Calculated properties

CaBa3H4N4 (I4mm, No. 107)
functional: DFT-r2SCAN
formation energy from the elements: -0.73 eV atom⁻¹

Al2Ga3TlN6 (P3m1, No. 156)
functional: vdW-DF-cx
remark: doubtful: it includes the strain energy of another functional's geometry
formation energy from the elements: -0.63 eV atom⁻¹

SrGe4Se2S3 (Immm, No. 71)
functional: DFT-PBEsol
formation energy from the elements: -0.57 eV atom⁻¹

SrPt2ZnMg (I-4m2)
functional: optPBE-vdW
formation energy from the elements: -0.82 eV atom⁻¹